gaseous InMe2F, name: fluorodimethylindium by binary-encounter-Bethe (BEB) theory on G0W0 levels//ωB97X-D3(BJ) (remark: not checked against measurements) -> σ_ion (total, electron impact, 100 eV) 11.7 Å², σ_ion (total, electron impact, 200 eV) 9.80 Å², σ_ion (total, electron impact, 500 eV) 6.08 Å², σ_ion (total, electron impact, 1000 eV) 3.78 Å²
gaseous NO2, name: nitrogen dioxide by binary-encounter-Bethe (BEB) theory on G0W0 levels//ωB97X-D3(BJ) (remark: not checked against measurements) -> σ_ion (total, electron impact, 100 eV) 4.35 Å², σ_ion (total, electron impact, 200 eV) 3.87 Å², σ_ion (total, electron impact, 500 eV) 2.49 Å², σ_ion (total, electron impact, 1000 eV) 1.57 Å²
gaseous SnF2Br, name: bromodifluorotin by binary-encounter-Bethe (BEB) theory on G0W0 levels//ωB97X-D3(BJ) (remark: not checked against measurements) -> σ_ion (total, electron impact, 100 eV) 9.42 Å², σ_ion (total, electron impact, 200 eV) 7.70 Å², σ_ion (total, electron impact, 500 eV) 4.66 Å², σ_ion (total, electron impact, 1000 eV) 2.86 Å²
gaseous AlOCl, name: chlorooxoaluminium by binary-encounter-Bethe (BEB) theory on G0W0 levels//ωB97X-D3(BJ) (remark: not checked against measurements) -> σ_ion (total, electron impact, 100 eV) 7.71 Å², σ_ion (total, electron impact, 200 eV) 6.08 Å², σ_ion (total, electron impact, 500 eV) 3.55 Å², σ_ion (total, electron impact, 1000 eV) 2.14 Å²
gaseous RuFCl3, name: trichlorofluororuthenium by binary-encounter-Bethe (BEB) theory on G0W0 levels//ωB97X-D3(BJ) (remark: not checked against measurements; a ground state's spin is unsure) -> σ_ion (total, electron impact, 100 eV) 15.7 Å², σ_ion (total, electron impact, 200 eV) 12.8 Å², σ_ion (total, electron impact, 500 eV) 7.62 Å², σ_ion (total, electron impact, 1000 eV) 4.65 Å²
gaseous CFClBrI, name: bromochlorofluoroiodomethane by binary-encounter-Bethe (BEB) theory on G0W0 levels//ωB97X-D3(BJ) (remark: not checked against measurements) -> σ_ion (total, electron impact, 100 eV) 14.5 Å², σ_ion (total, electron impact, 200 eV) 11.2 Å², σ_ion (total, electron impact, 500 eV) 6.49 Å², σ_ion (total, electron impact, 1000 eV) 3.91 Å²
gaseous SO2Br2, name: dibromodioxosulfur by binary-encounter-Bethe (BEB) theory on G0W0 levels//ωB97X-D3(BJ) (remark: not checked against measurements) -> σ_ion (total, electron impact, 100 eV) 12.9 Å², σ_ion (total, electron impact, 200 eV) 10.3 Å², σ_ion (total, electron impact, 500 eV) 6.09 Å², σ_ion (total, electron impact, 1000 eV) 3.70 Å²
gaseous WEtF5, name: ethylpentafluorotungsten by binary-encounter-Bethe (BEB) theory on G0W0 levels//ωB97X-D3(BJ) (remark: not checked against measurements) -> σ_ion (total, electron impact, 100 eV) 15.4 Å², σ_ion (total, electron impact, 200 eV) 13.6 Å², σ_ion (total, electron impact, 500 eV) 8.75 Å², σ_ion (total, electron impact, 1000 eV) 5.50 Å²
gaseous InCl2(hfac), name: dichloro(hexafluoroacetylacetonato)indium by binary-encounter-Bethe (BEB) theory on G0W0 levels//ωB97X-D3(BJ) (remark: not checked against measurements) -> σ_ion (total, electron impact, 100 eV) 27.1 Å², σ_ion (total, electron impact, 200 eV) 23.7 Å², σ_ion (total, electron impact, 500 eV) 15.1 Å², σ_ion (total, electron impact, 1000 eV) 9.50 Å²
gaseous SiH3I, name: iodosilane by binary-encounter-Bethe (BEB) theory on G0W0 levels//ωB97X-D3(BJ) (remark: not checked against measurements) -> σ_ion (total, electron impact, 100 eV) 9.09 Å², σ_ion (total, electron impact, 200 eV) 6.57 Å², σ_ion (total, electron impact, 500 eV) 3.58 Å², σ_ion (total, electron impact, 1000 eV) 2.11 Å²
gaseous CrO2Et2, name: diethyldioxochromium by binary-encounter-Bethe (BEB) theory on Hartree-Fock orbitals with an ωB97M-V threshold (remark: not checked against measurements; its ionization threshold is unsure) -> σ_ion (total, electron impact, 100 eV) 15.8 Å², σ_ion (total, electron impact, 200 eV) 13.3 Å², σ_ion (total, electron impact, 500 eV) 8.12 Å², σ_ion (total, electron impact, 1000 eV) 5.01 Å²
gaseous TiCl3(NH2), name: amidotrichlorotitanium by binary-encounter-Bethe (BEB) theory on G0W0 levels//ωB97X-D3(BJ) (remark: not checked against measurements) -> σ_ion (total, electron impact, 100 eV) 15.8 Å², σ_ion (total, electron impact, 200 eV) 12.5 Å², σ_ion (total, electron impact, 500 eV) 7.25 Å², σ_ion (total, electron impact, 1000 eV) 4.38 Å²